Formula  Case  Functional  Remark  Result
Ir(111), with a quarter layer of O in fcc hollows (2×2)  reaction RuCp2 → Ru(C5H5)* + C5H5* (dissociative adsorption), 1.02 nm² simulation cell  RPBE//r²SCAN+rVV10  r2SCAN+rVV10 missed its lab check on barriers; a lower path may exist; the saddle covers only part of the step  surface reaction barrier from the adsorbed reactant, E_act 0.40 eV; E_TS − E(separated reactants) 1.71 eV; reverse barrier relative to an intermediate state 0.02 eV; E_a,overall (largest energy increase from any state to a later one) 1.71 eV
zinc-blende InAs  barium replacing indium  r²SCAN+rVV10  -  Bader charge on Ba for defect charge state q = +1 1.33 e; Bader charge on Ba for defect charge state q = 0 1.31 e